Computed values

[one-shot HSE06 on r²SCAN+rVV10 orbitals and geometries] a free-standing (001) film of 6 cation layers cut from antipolar orthorhombic (Pbca) ZrO2, indexed on a 10.1 × 5.3 × 5.1 Å cell, bare, doped with 1 Ti for Zr per 53 Å² cell, dopants in the second cation layer (remark: not checked against measurements; includes a lasting rearrangement of the host; the k-mesh can miss a band edge): ionization energy (IE) on the side nearer the dopant atoms = 8.10 eV, VBM depth below the far-side vacuum level = 7.39 eV, dopant-side electron affinity = 3.37 eV, depth of the conduction band minimum below the vacuum level of the far face = 2.66 eV, computed bandgap energy (counting any surface states) = 4.7 eV
[r²SCAN+rVV10] clean surface of amorphous Al2O3, ligand transfer O* + COCl2 → O-COCl* + Cl*, which hands Cl to a top Al atom (originally bonded to 3 O), surface unit cell of 1.11 nm² (remark: one patch of a glass that a learned potential made; the saddle covers only a later part of the step): r(Cl-Al) at the TS, bond formed = 3.45 Å, r(C-O) at the TS, bond formed = 1.34 Å, C-Cl separation at the saddle point (bond broken in the reaction) = 2.32 Å, lower bound on the magnitude of the transition-state imaginary frequency = 208 cm^-1
[transition-state theory with Eckart tunneling on ωB97M-V//ωB97X-D3(BJ)] gas-phase reaction SiF(CH3)2(N(CH3)2) + HF → SiF2(CH3)(N(CH3)2) + CH4 (remark: this method missed its lab check on rates): log10 rate constant (cm3 molecule-1 s-1, 100 °C, high-P limit) = -30.2, log10 rate constant (cm3 molecule-1 s-1, 200 °C, high-P limit) = -26.8, log10 rate constant (cm3 molecule-1 s-1, 300 °C, high-P limit) = -24.4, log10 rate constant (cm3 molecule-1 s-1, 400 °C, high-P limit) = -22.8
[HSE06-D3(BJ)//r²SCAN+rVV10] otherwise uncovered GaP(110), reaction PH3(g) + Cl* → PH2* + HCl(g) (exchange with a surface group; the molecule's H atom bonds to the surface group's Cl atom, and the rest of the molecule stays on the surface) at a surface Ga atom, an adjacent phosphorus terminated by hydrogen, lateral cell area 1.25 nm² (remark: its k-points omit Γ, so the gap may be too wide; the saddle may be that of another motion): computed thin-slab Eg at the TS including surface states = 2.35 eV
[HSE06] near-interface oxygen vacancy in the Al2O3/As-terminated In0.5Ga0.5As(001) stack, 1.8 Å into the amorphous Al2O3 from interface 1, the upper As-terminated (001) face of In0.5Ga0.5As against Al2O3, total charge 0, reaction: the O vacancy + H2 → 2 H on its cations (remark: one path at one site in one model; an end point may not be fully relaxed; not checked against measurements): transition-state energy, ETS, with the bare neutral site and H2 in the gas phase as the energy zero = 0.81 eV, energy of the final state with respect to the neutral site plus free H2 = -0.97 eV
[PBEsol] Co (P63/mmc), cleavage through a sheet of Bi on Co sites in the (0001) plane, 4.78 Bi per nm² or 1 per 4 primitive cells of the plane, neutral cell, cut between atomic planes 1.98 Å apart, with Bi on the relaxed surface after cleaving: Bader charge on Bi = 0.17 e, minimum Bi-Co distance = 2.725 Å, Bi height above the topmost host atom = 1.18 Å, atomic magnetic moment of bismuth = 0.03 μB
[rev-vdW-DF2] Al_ad on the Se-terminated surface of free-standing monolayer WSSe (Janus 2H) (remark: not checked against measurements): defect formation energy in the neutral charge state, with the Al chemical potential set by fcc Al = 2.35 eV
[r²SCAN+rVV10] initially bare In0.5Ga0.5As(110), after adsorbing 11.0 Cl per nm², 1.46 nm² cell (remark: a rebuilt layer, which a real surface needn't reach; the alloy is an ordered stand-in): avg. Bader partial charge prior to modification, surface Ga binding 2 added Cl = 0.67 e, average Bader charge on surface Ga atoms with 2 added Cl, after surface modification = 1.18 e, dbb(Ga–As), mean over intact back bonds, before modification, surface Ga bonded to 2 added Cl = 2.429 Å, mean bond distance from surface Ga carrying 2 added Cl to its back-bonded As neighbors, intact bonds, after modification = 2.473 Å
[PBEsol on HSE06 geometries] monoclinic ZrO2 (P21/c, No. 14), Ta_{Zr}–Ga_{Zr}, charge +1, spin 1/2, about C1 symmetry, nucleus: Ta with 7 O at 1.95 to 2.26 Å, part of the defect, 4.1 Å from the atom with the most spin (remark: transition-metal guests' couplings missed their lab check; a lower, rearranged state exists; the isotropic part lacks core polarization): axial component b of the ¹⁸¹Ta hyperfine tensor (A∥ = A_iso + 2b) = 0.24 MHz
[r²SCAN+rVV10] Pca2_1 HfO2 (101) slab in vacuum (8 cation layers), polar c axis, 1 NH substituting for O per face in a 36 Å² surface cell (remark: not checked against measurements; the bare film is only metastable; it may have no barrier to the lower form; sensitive to the arrangement of H; only metastable): change in ionization potential relative to the bare film (from the bulk VBM, averaged over both surfaces) = -0.51 eV
[PBEsol on HSE06 geometries] β-Ga2O3 (C2/m), Ca on Ga's site next to Cl on O's site, charge +1, spin 1/2, on the O site with 3 Ga at a mean 1.91 Å and the Ga site with 6 O at a mean 2.00 Å, about C1 symmetry, nucleus: Ga with 4 O at 1.83 to 1.87 Å, 4.32 Å from the atom with the most spin (remark: the isotropic part lacks core polarization): gallium-69 contact hyperfine constant = -8.22 MHz, ⁶⁹Ga anisotropic hyperfine parameter b (A∥ = a + 2b) = 1.30 MHz
[LDA] polar orthorhombic (Pca21) Hf0.75Zr0.25O2 with Sc on 12.5% of the cation sites and compensating vacancies on 3.12% of the O sites, stress-free, one quasi-random Hf21Zr7Sc4O62 cell, uniform polarization reversal through the tetragonal structure (remark: the same calculation in r2SCAN+rVV10 missed its lab check; real films switch at far lower fields): homogeneous-switching coercive field from the path's steepest slope, forward = 6.9 MV/cm, Ec,int from the path's maximum slope, backward direction = 4.4 MV/cm
[r2SCAN] zinc-blende InP (F-43m), Be on In's site next to P on In's site, charge +1, Cs symmetry, local vibrational mode: the 13th highest of 14 found about its light atoms, in a phonon gap (remark: its lab check passed, but had no case like this; further local modes may be missing; the cell may be too small): ν_harm = 190 cm^-1
[HSE06] Al vacancy in the near-interface region of Si3N4 on polar-face Al0.25Ga0.75N, 5.8 Å into the Al0.25Ga0.75N from interface 1, the metal face, (0001), of Al0.25Ga0.75N against Si3N4, site bonded to 4 N (remark: one site in one model; the defect moves or rebonds away from this site; this method missed its lab check): one third of the trace of the 69Ga hyperfine tensor A, atom with the most spin, charge state +2 = 315.7 MHz
[r2SCAN] 4H-SiC (P63mc, No. 186), Zn_{Si} center, at the h site of Si, total magnetic moment 1 μ_B for q = -1 and 0 μ_B for q = -2 (remark: such energies were too low in their lab check): vertical emission energy for radiative capture of an electron by the defect in charge state -1 = 1.31 eV, vertical defect-to-conduction-band transition energy, initial charge -2 = 1.85 eV, vertical PL energy, valence band hole captured by the defect at q = -2 = 0.76 eV, vertical optical ionization energy, hole to the valence band, initial charge state -1 = 1.30 eV
[LAK on r²SCAN geometries] amorphous phase of In-Ga-Zn-O with 3:2:1 cation stoichiometry, Ga atom (bonded to 4 O; 3.07 Å from the defect) at an O vacancy (charge +2; the missing O was bonded to 2 In, 1 Ga and 1 Zn; nearest metals In at 2.5 Å, Zn at 2.5 Å, In at 2.6 Å, Ga at 3.1 Å and Ga at 3.1 Å) (remark: such values missed their lab check; a learned potential made the glass): ⁷¹Ga QCC (C_Q) = 22.2 MHz
[r2SCAN] amorphous In-Ga oxide (In:Ga = 1:2), O atom (bonded to 2 In and 2 Ga at 1.93 to 2.21 Å), defect-free, quenched sample 8 (remark: such values missed their lab check; a learned potential made the glass): ¹⁷O QCC (C_Q) = 1.29 MHz, asymmetry ηQ of the quadrupole coupling tensor = 0.85
[optB88-vdW//rev-vdW-DF2] the reaction CH4* → CH3* + H* on Al-terminated Ni2Al3(10-11) (remark: not checked against measurements): reaction energy with each species adsorbed separately = -0.53 eV
[r²SCAN on r²SCAN+rVV10 geometries] bare β-Si3N4(10-10), surface Si atom (bonded to 3 N, and to O of the adsorbate; 0.5 Å above the adsorbate-free surface's top heavy atom) beside intact adsorbed acetic acid, coverage 0.76 per nm² (remark: at best metastable, as a reacted form is lower; a bond of the surface opens): Q_Bader of Si (ground state) = 3.10 e, QTAIM charge of Si in the presence of the core hole, including the hole's charge = 3.11 e
[r²SCAN on rescaled PBEsol geometries] Ni (Fm-3m, No. 225) (remark: not checked against measurements): bulk ballistic G/A along [011] (T = 300 K) = 1.70 ×10¹⁵ S/m²
[ωB97M-V/C-PCM//B3LYP-D4] wet chemical oxidation of the Ga-As bond in GaAs (cluster model Ga(OH)2(H2O)-AsH2) by aqueous H2O2, explicit solvation by 3 extra waters, 1 molar etchant, oxidation in more than one elementary step (remark: this method missed its lab check; includes the metal's uptake of water; the metal may hold too few waters): Gibbs energy of the first transition state relative to the separated reactants (Ga-O forms, Ga-O breaks and 3 H transfers, 25 °C) = 35.7 kJ/mol, ΔG of the intermediate vs. separated reactants (bond intact, new ligand other than H2O on the metal, 25 °C) = -4.5 kJ mol⁻¹
[r2SCAN] Mg-substituted Pbca HfO2 (antipolar orthorhombic), Mg/(all cations) = 3.12%, compensating O vacancy site fraction = 1.56%, in-plane cell vectors of the polar phase's (001) plane scaled by +2% biaxial strain, own orientation of lowest energy, one special quasi-random Hf31MgO63 cell (remark: not checked against measurements): pseudocubic short-axis length = 4.936 Å, median of the three pseudocubic lattice parameters = 5.128 Å, maximum pseudocubic lattice parameter = 5.344 Å
[PBEsol ΔSCF on HSE06 geometries] Al2O3 on Si(001), O atom (bonded to 3 Al at 1.76 to 1.84 Å; 4.5 Å from the defect's centre; 2.4 Å into the amorphous Al2O3 from the interface) at an O vacancy (charge +2; 4.3 Å into the amorphous Al2O3 from the interface) in a stack (remark: atoms' shifts narrowly missed their lab check; one small model of the interface; includes a wider rearrangement of the stack; an unsure alignment): O 1s binding energy shift relative to the average inside the defect-free amorphous Al2O3 = 0.47 eV, O 1s core-level shift in the initial-state approximation, relative to the average for atoms inside the amorphous Al2O3 in the absence of the defect = 0.64 eV, O 1s CLS, screening part (ref. mean line inside defect-free a-Al2O3) = -0.17 eV
[RPBE//rev-vdW-DF2] dissociation of adsorbed MoCl5 into MoCl4* and Cl* on Si-terminated Mo3Si(110) bearing 5.9 CH3 per nm², 1.35 nm² surface supercell (remark: the layer rearranges into a higher form than its reference, and a lower one may exist; the reactant is unbound in this method, so this means little): activation energy from the adsorbed reactant = 0.44 eV